Calculated properties

NdCuO2 (P63/mmc) | a learned potential, on slabs that it relaxed and DFT didn't | mean surface energy of the equilibrium shape, from slabs that a learned potential relaxed and DFT didn't: 0.94 J/m² | share of the equilibrium shape on its main form of face, from slabs that a learned potential relaxed and DFT didn't: 77 % | flatness of the equilibrium shape, from slabs that a learned potential relaxed and DFT didn't: 1 | elongation of the equilibrium shape, from slabs that a learned potential relaxed and DFT didn't: 1.82 | sphericity of the equilibrium shape, from slabs that a learned potential relaxed and DFT didn't: 0.82
H2N–Si–O–Si(O)(O)–F dimer under +0.5% strain | PBE | strain and crowding energy: 0.12 eV per dimer | ionisation energy: 5.00 eV
(001) Au2Be surface (I4/mcm) | PBE | surface energy: 0.9 J/m2
threefold vacancy beside Al in HfO2 at Δμ(O) = −2.1 eV | Our DFT code (r2SCAN, Freysoldt) | depth of the first electron: 1.10 eV | relaxation energy of the first electron: 1.06 eV | optical depth of the first electron: 2.16 eV | binding energy: 1.21 eV
Pb3Sn (Pm-3m) | r2SCAN+rVV10 | formation energy: 0.1 eV/atom
InSb under −0.3% strain | golden rule on k·p from HSE with spin-orbit coupling, exact exchange interpolated by composition | radiative coefficient B: 0.431 10⁻¹⁰ cm³/s
tetragonal WSi2 (I4/mmm) | PBE | formation energy: -0.3 eV/atom; vs experimental value: formation enthalpy = -22 kcal/mol (C11 tetragonal)
(11-21) BaPd2 surface (P6/mmm) | PBE | surface energy: 0.8 J/m2
Ba3Nd8CdPd4O20 (I4) | r2SCAN | volume: 15 Å³/atom
Sc2Ni2PbBi (P-4m2) | r2SCAN | volume: 20 Å³/atom
BaAg2As2 (I4/mmm) | PBE | formation energy: -0.5 eV/atom
Li4TaN3 (Ibca) | r2SCAN | formation energy: -1.1 eV/atom
Li2PbZnO4 (I-4m2) | r2SCAN+rVV10 | density: 7.05 g/cm³ | energy above competing phases: 25 meV/atom | cohesive energy: 4.04 eV/atom
Al4GeAs4O18 (Cmm2), V_O^{0} | r2SCAN | change of the net moment by a vacancy: 0.00 μB
B-doped Si with a doping level of 10^20.7 cm⁻³ and a growth temperature of 875 °C | VASP (PBEsol) | log10 of the holes per cm³: 20.70 | acceptor level: 0.0263 eV | supersaturation: 0.434 eV
10 nm film of Ga21In15N36 doped with mercury | VASP (PBE+U) | barrier to electron capture: 0.502 eV | log10 of the SRH lifetime: -4.20 s
SrAlH5 (Ama2) | HSE06 | calculated least direct gap: 4.81 eV
ZrCl (R-3m) | r2SCAN+rVV10 | density: 4.66 g/cm³ | energy above competing phases: -57 meV/atom | cohesive energy: 5.23 eV/atom | states at Fermi level: 0.23 per eV per atom
(001) ThAgAu2 surface (Pmmn) | RPBE | adsorption energy of OH by RPBE: -1.66 eV
Sr2MnFeO6 (P4/mmm) | r2SCAN+U | volume: 11 Å³/atom
Be4TeSe3 (R3m), (11-20) surface, against: water | band alignment (HSE06, as a correction to r2SCAN+rVV10) | margin for making hydrogen at pH 7 by HSE06: 1.31 eV | margin for making oxygen at pH 7 by HSE06: 0.04 eV | limiting margin for splitting neutral water by HSE06: 0.04 eV
Na2Zr4Au3 (I4/mmm) | r2SCAN+rVV10 | formation energy: -0.4 eV/atom
GaSb, doped with 10^20.21 cm⁻³ Zn, grown at 650 °C with anion share 0.3 | VASP (PBEsol) | log10 of the holes per cm³: 20.21 | acceptor level: 0.0105 eV | log10 of the compensating charge per cm³: 15.78 | supersaturation: -0.277 eV
Y5Si3H (P63/mcm), no spin | PBE | volume: 22 Å³/atom